{"compound": "InGaZnO4 (amorphous, quench rate = 270 K/ps)", "system": "O atom (neighbours Ga at 1.89 Å (which has 4 O), Ga at 1.97 Å (4 O), In at 2.16 Å (4 O); 2.27 Å from the defect) at an O vacancy (charge +2; the missing O was bonded to 2 In and 1 Ga; nearest metals Ga at 2.1 Å, In at 2.4 Å, In at 2.8 Å, Ga at 3.5 Å and In at 3.8 Å)", "method": "LAK on r2SCAN geometries", "remark": "such values missed their lab check; a learned potential made the glass; includes a lasting rearrangement of the glass", "¹⁷O C_Q [MHz]": 3.28, "EFG asymmetry parameter η": 0.62}